Simulation summary

A neutral Ni-site vacancy in TiNiSi4 in R-3m (24-atom cell) was studied in DFT-LDA, where its density of states within about 0.4 eV of the Fermi level equals 0.397 states/eV per atom.

Within DFT (PBE), substitutional Fe on the Mo site (site 1 of 2) in MoSiC2 in P3m1 (1 in 8) is found to have a density of states within about 0.4 eV of the Fermi level of 0.394 states/eV per atom.

Substitutional Zn on the Al site (site 1 of 6) in Ta2NbWAl12 in Pmmm (1 in 24) was studied in DFT (PBE), where its density of states within about 0.4 eV of the Fermi level equals 0.187 states/eV per atom.

Substitutional C on the N site (next to 5 Hf and 1 Zr) in ordered Hf0.75Zr0.25N in I4/mmm (6.25% C) was studied in r2SCAN meta-GGA, where its density of states within about 0.4 eV of the Fermi level equals 0.285 states/eV per atom.

A neutral Ti-site vacancy (next to 6 N) in Ti5CN4 in C2/m (30-atom cell) was studied in DFT (PBEsol), where its density of states within about 0.4 eV of the Fermi level equals 0.302 states/eV per atom.

Within DFT (PBEsol), CsCd4As3 in C2/m is found to have a density of states within about 0.4 eV of the Fermi level of 0.086 states/eV per atom.

RuCuAl in Fmmm was studied in r2SCAN+SOC, where its density of states within about 0.4 eV of the Fermi level equals 0.560 states/eV per atom.

Within DFT (PBEsol), a sheet of NbMoS4 (remark: doubtful) is found to have a density of states within about 0.4 eV of the Fermi level of 0.461 states/eV per atom.